First-principles data

Calculations on BeSr2Sb2 (space group Cmc21, no. 36) with PET-OMat-S (machine-learned potential) yield a shear modulus (Hill average) of 16.14 GPa, a Young's modulus (Hill average) of 41.45 GPa, a Poisson's ratio (Hill average) of 0.284, a longitudinal speed of sound in a polycrystal of 3.496 km/s, a transverse speed of sound in a polycrystal of 1.920 km/s and an elastic Debye temperature of 199.8 K.
With DFT-PBEsol, we obtain for Sc2RuIr (space group P4/mmm) a shear modulus (Hill average) of 77.24 GPa, a Young's modulus (Hill average) of 201.2 GPa, an elastic constant C11 of 286.7 GPa, an elastic constant C12 of 111.8 GPa, an elastic constant C13 of 110.9 GPa and an elastic constant C33 of 288.5 GPa.
Calculations on AlIn4AgSe8 (space group P-42m, no. 111) with SevenNet-l3i5 (machine-learned potential) yield a shear modulus (Hill average) of 12.97 GPa, a Young's modulus (Hill average) of 33.03 GPa, an elastic constant C11 of 38.70 GPa, an elastic constant C12 of 21.19 GPa, an elastic constant C13 of 17.56 GPa and an elastic constant C33 of 30.80 GPa.
With PET-OMAD-S (machine-learned potential), we obtain for BaSrAg2P2 (space group P-3m1) a shear modulus (Hill average) of 35.26 GPa, a Young's modulus (Hill average) of 87.46 GPa, an elastic constant C11 of 123.9 GPa, an elastic constant C12 of 38.85 GPa, an elastic constant C13 of 31.21 GPa and an elastic constant C33 of 73.08 GPa.